First-principles data

NbCl₅(a) → NbCl₄(a) + Cl(a) on Si-terminated NbSi₂(10-12) predosed to a coverage of 5.2 I atoms/nm², 1.53 nm² cell by harmonic transition-state theory on r2SCAN+rVV10//rev-vdW-DF2 (remark: the same calculation in rev-vdW-DF2 missed its lab check on clean surfaces' barriers; any barrier to entering the layer is left out; only an estimate, as no saddle converged; may be too fast, as any rise to the separated fragments isn't counted) -> log10 of the reactive sticking coefficient at 300 °C, neglecting site blocking by the layer -0.2
amorphous Ga-Zn-O with Ga:Zn = 5:1, O atom (bonded to 3 Ga; 3.35 Å from the defect) at interstitial H (charge +1; as a hydroxyl; nearest metals Ga at 2.4 Å, Ga at 2.5 Å, Ga at 2.9 Å, Ga at 3.1 Å and Zn at 3.3 Å) by HSE06 on r2SCAN geometries (remark: such values missed their lab check; a learned potential made the glass; the sign means little, as η is near 1) -> ¹⁷O quadrupole coupling constant (C_Q) 4.38 MHz
O vacancy in the interface region of SiO₂ on relaxed Si₀.₂₅Ge₀.₇₅(001), 0.0 Å into the amorphous SiO2 from interface 1 by HISS (remark: one site in one model; one charge is only metastable; the same calculation in HSE06 missed its lab check) -> thermodynamic charge-state transition energy (0/-1) from the valence band top of Si₀.₂₅Ge₀.₇₅ 3.69 eV, thermodynamic charge-state transition energy (0/-2) from the valence band top of Si₀.₂₅Ge₀.₇₅ 2.57 eV, thermodynamic charge-state transition energy (-1/-2) from the valence band top of Si₀.₂₅Ge₀.₇₅ 1.46 eV
In-Ga-Zn oxide (amorphous, 2:1:2 metal atomic ratio), O atom (bonded to 2 In and 1 Ga at 1.86 to 2.10 Å), defect-free, quenched sample 7 by r2SCAN (remark: such values missed their lab check; a learned potential made the glass) -> ¹⁷O quadrupole coupling constant (C_Q) 6.06 MHz, electric field gradient asymmetry parameter 0.36
short-circuited metal-ferroelectric-metal capacitor with (001)-oriented Pca21 HfO₂ and NiSi₂(110) electrodes, 8 cation planes thick, fluorite-type NiSi2 strained to fit the film, abrupt single-domain model, polarization counted from cubic fluorite by r2SCAN+rVV10 (remark: not checked against measurements) -> lower principal misfit strain in the electrode fitted to the film (+ tensile, − compressive) -2.8 %, max. principal electrode strain for lattice matching to the film (tensile > 0) -1.1 %
monoclinic HfO₂, hafnium-site barium paired with hafnium-site tungsten, charge +1, spin 1/2, about C1 symmetry, nucleus: W with 7 O at 1.79 to 2.25 Å, part of the defect, 4.68 Å from the atom with the most spin by HSE06 (remark: transition-metal guests' couplings missed their lab check; a lower, rearranged state exists; the isotropic part lacks core polarization; in a test radical the isotropic part was over 25% off the all-electron value) -> ¹⁸³W anisotropic HFCC (A∥ − A_iso)/2 0.03 MHz
gas-phase ligand exchange between WBr₅ and AlCl₃ to form WBr₄Cl and AlBrCl₂ by ωB97X-D3(BJ) -> length of the new tungsten–chlorine bond in the first reaction product 2.21 Å, first-product Mayer bond order for the newly created W–Cl bond 1.25, q_Hirshfeld(W) in product 1 0.41 e, newly formed Al–Br bond distance in product 2 2.22 Å, Mayer bond index for the Al-Br bond formed in the second product 1.27, Hirshfeld charge on Al in the second product 0.51 e
In-Ga-Zn oxide (amorphous, 1:2:1 metal atomic ratio), O atom (bonded to 3 Ga and 1 Zn; to 3 Ga without the defect; 2.39 Å from the defect) at an O vacancy (charge +2; the missing O was bonded to 2 Ga and 2 Zn; nearest metals Ga at 2.1 Å, Zn at 2.2 Å, Zn at 2.5 Å, Ga at 2.6 Å and Ga at 3.4 Å) by r2SCAN (remark: such values missed their lab check; a learned potential made the glass) -> ¹⁷O quadrupole coupling constant (C_Q) -4.14 MHz, electric field gradient asymmetry parameter 0.71
initially bare Al(100), then modified (added Cl: 6.3 per nm²), recoil ejection of AlCl2 from the surface, kick along the outward normal to the group AlCl2 as a whole, which has 2 Al-Cl bonds to the surface and whose Al lies 1.81 Å below the highest atom, 1.27 nm² cell at 0 K by RPBE on r2SCAN geometries (remark: the same calculation in r2SCAN missed its lab check on differences between elements' cohesive energies) -> rigid separation energy of neutral AlCl₂ from the surface (no atoms relaxed) 2.41 eV
TaF₅/Si(100)-(2×1)-Cl (one Cl bonded to each dimer atom), coverage 0.85 per nm², intact by ωB97M-V//r2SCAN+rVV10 (remark: not checked against measurements; counts from the monomer, though the vapour can be largely dimers; at best metastable, as a reacted form is lower in r2SCAN+rVV10) -> adsorption energy E_ads (negative = exothermic) -0.33 eV
GaF₃(01-12) with an extra GaF₃ formula unit, ligand transfer F* + SiCl2(CH3)2 → Cl* + SiFCl(CH3)2, which hands Cl to the added Ga atom (originally bonded to 6 F), 2.01 nm² cell by r2SCAN+rVV10 (remark: this method missed its lab check on barriers; a bond has opened before the start, over an unknown barrier; a higher saddle may lie on the way; the barrier may be largely the molecule's release from another site) -> energy barrier from the adsorbed state 1.26 eV, E_TS relative to the separated reactants 0.17 eV, reverse barrier from the adsorbed products 0.54 eV
one Si atom on free-standing graphene with a trivacancy by HSE06-D3(BJ) on r2SCAN+rVV10 geometries (remark: barely checked against measurements) -> binding energy at the most stable site (relative to the free atom, positive if bound) 8.35 eV, deepest-site energy referenced to an adatom on the defect-free sheet -7.81 eV
the reaction ZrHCp2Cl* → ZrCp2Cl* + H* on Al-terminated D023-ZrAl3(110) by harmonic transition-state theory on rev-vdW-DF2 (remark: this method missed its lab check on barriers; an earlier saddle may be higher) -> log10 k_f(200 °C) in s⁻¹ 5.7, log10 k_f(300 °C) in s⁻¹ 6.8, log10 k_f(400 °C) in s⁻¹ 7.7, log10(k_rev/s⁻¹) at 300 °C, per site at unit coverages 8.0
O elimination from adsorbed RhO(chd), giving Rh(chd)* and O*, on Rh(211), chd: 1,3-cyclohexadiene by harmonic transition-state theory on optB88-vdW//rev-vdW-DF2 (remark: the same calculation in rev-vdW-DF2 missed its lab check on barriers; an adsorbate's ring lies on the surface, and has nearly left its metal) -> log10 k_f(200 °C) in s⁻¹ 11.5, log10 k_f(300 °C) in s⁻¹ 11.7, log10 k_f(400 °C) in s⁻¹ 11.9
InGaZnO₄ (amorphous, surface OH: 6.9 nm⁻²), band of the bend of OH bonded to Ga and In (the 5th highest in wavenumber of 5 such; one mode per cell) at the reacting site after the step O-SiH2(NEt2)* + H2O → O-SiH2(OH)* + HNEt2 (earlier: SiH2(NEt2)2 binds at O-H and loses NEt2 as HNEt2), 1.2 nm² cell by r2SCAN+rVV10 (remark: not checked against measurements; one small patch, and a learned potential made the glass; the product may have lower forms) -> surface-normal component of the infrared intensity per cell 17 km/mol
Ru₂Al₃ (I4/mmm), vacancy-assisted gallium migration, on Ru's site, paired with a vacancy of Ru by r2SCAN (remark: not checked against measurements; an upper bound; activation energies built on it missed their lab check) -> migration barrier within the (001) plane 3.41 eV, upper bound on the barrier to 3D long-range migration, E_m 6.57 eV, highest saddle-point energy for solute jumps, relative to the most stable solute–vacancy pair 2.41 eV